Crystal	System	Functional	Remark	Result
Si(001)-(2×1) with its outermost layer of Ge, otherwise bare	band of the scissor of SiH2 bonded to two Ge (one mode per cell) at the reacting site before the step SiH2* → SiH* + H* (bridging neighbouring atoms of two dimers in one row (Ge and Ge)), simulation cell of 2.4 nm²	rev-vdW-DF2	not checked against measurements	integrated IR absorption intensity per cell, polarised along the surface normal 43 km/mol
hydroxylated α-cristobalite SiO₂(101) (single silanols, 4.9 OH/nm²)	band of the Si-O stretch of O bonded to Hf and Si (mixed with the Hf-O stretch of O bonded to Hf and Si; one mode per cell) at the reacting site after the step O-HfCl3* + MeOH → O-HfCl2(OMe)* + HCl (earlier: HfCl4 binds at O-H and loses Cl as HCl), simulation cell of 1.6 nm²	rev-vdW-DF2	not checked against measurements; the product may have lower forms	integrated IR absorption intensity per cell, polarised along the surface normal 210 km/mol
β-Si3N4(0001) with 6.0 NH2 and 6.0 NH per nm²	band of the antisymmetric Si-N stretch of NH bonded to two Si (one mode per cell) at the reacting site before the step Ru(dmbd)(CO)3 → Ru(dmbd)(CO)2* + CO (dmbd = 2,3-dimethylbutadiene), 1.5 nm² cell	PBEsol	not checked against measurements; less sure, as it couples to atoms that were held; rough, from few k-points	in-plane infrared intensity Ix + Iy per cell 420 km/mol
bare (110)-oriented Mo	band of the bend of CH bonded to two C and O (mixed with the C-C stretch of CH3 bonded to C; the lower in wavenumber of 2 such; one mode per cell) at the reacting site after the step AlMe2(OiPr) → AlMe(OiPr)* + Me*, simulation cell of 1.1 nm²	rev-vdW-DF2	not checked against measurements; the product may have lower forms	integrated IR absorption intensity per cell, polarised along the surface normal 0.5 km/mol
bare Ge(100), with buckled dimers (p(2×2))	band of the symmetric C-H stretch of CH3 bonded to Si (3 modes per cell) at the reacting site after the step SiMe3(NMe2) → SiMe3* + NMe2*, 1.3 nm² cell	r²SCAN+rVV10	not checked against measurements; the product may have lower forms	integrated IR absorption intensity per cell, polarised along the surface normal 4.2 km/mol
Ir(111), with a quarter layer of O in fcc hollows (2×2)	band of the symmetric Ir-O stretch of O bonded to two Ir and Ru (one mode per cell) at the reacting site after the step RuCp2 → Ru(C5H5)* + C5H5*, simulation cell of 1.0 nm²	r²SCAN+rVV10	not checked against measurements; the product may have lower forms	integrated IR absorption intensity per cell, polarised along the surface normal 0.1 km/mol
surface-hydroxylated α-Al₂O₃(0001) with bridge-bonded OH at an areal density of 15.3 nm⁻²	band of the wag of CH2 bonded to C and Zn (mixed with the rock of CH3 bonded to C; one mode per cell) at the reacting site after the step O-SiMe3* + ZnEt2 → O-ZnEt* + SiMe3Et (earlier: SiMe3(NMe2) binds at O-H and loses NMe2 as HNMe2), simulation cell of 1.4 nm²	PBEsol	not checked against measurements; another conformer than in r2SCAN+rVV10; the product may have lower forms	integrated IR absorption intensity per cell, polarised along the surface normal 0.0 km/mol
hydroxylated (1̄11) surface of monoclinic HfO₂ with 2.3 terminal OH/nm² and 2.3 bridging OH/nm²	band of the umbrella of CH3 bonded to C (2 modes per cell) at the reacting site after the step O-H* + GaEt3 → O-GaEt2* + C2H6, simulation cell of 1.3 nm²	r²SCAN+rVV10	not checked against measurements; the product may have lower forms	integrated IR absorption intensity per cell, polarised along the surface normal 0.6 km/mol
a-InGaZnO₄ terminated by OH at an areal density of 6.9 nm⁻²	band of the Ga-O stretch of O bonded to Ga and W (one mode per cell) at the reacting site after the step O-H* + WF6 → O-WF5* + HF, simulation cell of 1.2 nm²	r²SCAN+rVV10	not checked against measurements; one small patch, and a learned potential made the glass; the product may have lower forms; less sure, as it couples to atoms that were held	integrated IR absorption intensity per cell, polarised along the surface normal 7.2 km/mol
Si0.5Ge0.5(100), with OH on each dimer's Si and H on its Ge, on alternate sides of the row	band of the antisymmetric C-H stretch of CH3 bonded to N (the higher in wavenumber of 2 such; 3 modes per cell) at the reacting site after the step O-H* + Hf(NMe2)4 → O-Hf(NMe2)3* + HNMe2, 1.2 nm² cell	PBEsol	not checked against measurements; one random arrangement of the alloy; the product may have lower forms	integrated IR absorption intensity per cell, polarised along the surface normal 3.7 km/mol
bare (110)-oriented W	band of the skeletal bend at CH bonded to two C and two W (mixed with the W-C stretch of CH bonded to two C and W; one mode per cell) at the reacting site after the step RuCp2 → Ru(C5H5)* + C5H5*, simulation cell of 1.1 nm²	PBEsol	not checked against measurements; the product may have lower forms	integrated IR absorption intensity per cell, polarised along the surface normal 0.1 km/mol
bare (111)-oriented Al	band of the Ru-C stretch of CH2 bonded to C and Ru (mixed with the skeletal bend at C bonded to O and Ru; skeletal bend at Ru bonded to three Al and six C; the higher in wavenumber of 2 such; one mode per cell) at the reacting site after the step Ru(dmbd)(CO)3 → Ru(dmbd)(CO)2* + CO* (dmbd = 2,3-dimethylbutadiene), simulation cell of 1.1 nm²	rev-vdW-DF2	not checked against measurements; the product may have lower forms	integrated IR absorption intensity per cell, polarised along the surface normal 1.0 km/mol
hydroxylated monoclinic ZrO2(001), with 7.5 bridging OH per nm²	band of the bend of OH bonded to two Zr (the highest in wavenumber of 4 such; 4 modes per cell), 1.1 nm² cell	PBEsol	not checked against measurements	integrated IR absorption intensity per cell, polarised along the surface normal 6.1 km/mol
pristine AlN(101̄0)	band of the antisymmetric C-H stretch of CH3 bonded to N (mixed with the C-H stretch of CH3 bonded to N; the 2nd highest in wavenumber of 3 such; 7 modes per cell) at the reacting site after the step Hf(NMe2)4 → Hf(NMe2)3* + NMe2*, simulation cell of 0.9 nm²	HSE06-D3(BJ)	not checked against measurements; this method's intensities are noisy here, and weak ones by twofold or more; the product may have lower forms	integrated IR absorption intensity per cell, polarised along the surface normal 60 km/mol
bare (0001)-oriented Ru	band of the antisymmetric C-H stretch of CH3 bonded to Al and Ru (one mode per cell) at the reacting site after the step AlMe3 → AlMe2* + Me*, simulation cell of 1.0 nm²	r²SCAN+rVV10	not checked against measurements; the product may have lower forms	integrated IR absorption intensity per cell, polarised along the surface normal 0.3 km/mol